Compound, Symmetry, Method, Remark, Mixing enthalpy with respect to Fm-3m SrS and Fm-3m SrSe [meV/atom]
ordered SrSe0.75S0.25, Pm-3m, DFT-PBE, doubtful: it includes the strain energy of another functional's geometry, 10.70